{"formula": "hexagonal YZnGa", "sg": "P63/mmc, No. 194", "xc": "r2SCAN", "volume [Å³/atom]": 20}
{"formula": "monoclinic Sc2Cr2C3", "sg": "C2/m, No. 12", "xc": "r2SCAN", "net magnetic moment [μB/atom]": 0.0}
{"formula": "hexagonal Zr4SbAs2P", "sg": "P-6m2, No. 187", "xc": "r2SCAN", "quadrupole coupling size (As) [MHz]": 15.7, "highest NQR line (As) [MHz]": 7.85, "field gradient Vzz (P) [×10²¹ V/m²]": -0.80, "field gradient's asymmetry (P)": 0.00}
{"formula": "orthorhombic Li2Sn", "sg": "Cmcm, No. 63", "xc": "r2SCAN", "mean Bader basin volume (Li) [Å³]": 4.0, "mean Bader basin volume (Sn) [Å³]": 48.0}
{"formula": "rhombohedral SrMg4AgIn2", "sg": "R-3m, No. 166", "xc": "r2SCAN", "unscreened plasma energy of free electrons [eV]": 4.01, "least unscreened plasma energy over polarisations [eV]": 3.77, "lowest plasmon [eV]": 10.41, "plasmonic quality −ε1/ε2 at 633 nm": 0.43, "sunlight absorbed by an opaque piece [%]": 30, "daylight through a 10 nm film [%]": 13}
{"formula": "tetragonal Pd7BiSb2", "sg": "I4/mmm, No. 139", "xc": "r2SCAN", "unscreened plasma energy of free electrons [eV]": 4.09, "least unscreened plasma energy over polarisations [eV]": 3.31, "plasmonic quality −ε1/ε2 at 633 nm": 0.36, "sunlight absorbed by an opaque piece [%]": 36, "daylight through a 10 nm film [%]": 31, "width of hyperbolic range [eV]": 0.00}
{"formula": "rhombohedral Na4Pd3O8", "sg": "R-3m, No. 166", "xc": "r2SCAN", "mean Bader basin volume (Na) [Å³]": 8.6, "mean Bader basin volume (Pd) [Å³]": 11.5, "mean Bader basin volume (O) [Å³]": 14.4}
{"formula": "C12H12Cl4N2Pt", "sg": "P-1", "xc": "r²SCAN+rVV10", "hole mass (along a) [m_e]": 7.6}
{"formula": "tetragonal La5Au2Ga", "sg": "I4/mcm, No. 140", "xc": "r2SCAN", "states at Fermi level with spin-orbit coupling [per eV per atom]": 0.95}
{"formula": "hexagonal La3Mg3PdPt2", "sg": "P-62m, No. 189", "xc": "r2SCAN", "bulk modulus [GPa]": 71}
{"formula": "monoclinic CsRuAgH6", "sg": "Cm, No. 8", "xc": "r²SCAN shifted to the HSE06 gap", "calculated onset above band gap [eV]": 1.01, "onset of direct absorption at 10 per μm [eV]": 3.38, "direct absorption at 589 nm [per μm]": 0.00, "efficiency of an ideal solar cell 0.5 μm thick by direct absorption [%]": 2.1}
{"formula": "monoclinic (H3O)(H2)Cl·2H2O", "sg": "Cc, No. 9", "xc": "HSE06", "calculated least direct gap [eV]": 7.73, "calculated band gap with spin-orbit coupling [eV]": 7.60}
{"formula": "CmAsO4", "sg": "I41/a", "xc": "r2SCAN", "mean Bader charge (Cm) [e]": 2.26, "mean Bader charge (As) [e]": 2.86, "mean Bader charge (O) [e]": -1.28}
{"formula": "tetragonal Y2Pd3ZnSn4", "sg": "P-4m2, No. 115", "xc": "r2SCAN", "interband ε2 (3 eV)": 13, "interband ε2 (5 eV)": 7.1}
{"formula": "IrCu2Zn", "sg": "I-4m2", "xc": "r2SCAN", "width of hyperbolic range [eV]": 0.00, "mean interband ε2 from 800 to 2500 nm": 33}
{"formula": "monoclinic Rb3EuF7", "sg": "Cm, No. 8", "xc": "r2SCAN", "nearest neighbours (Eu–F) [Å]": 2.18, "nearest neighbours (Rb–F) [Å]": 2.72}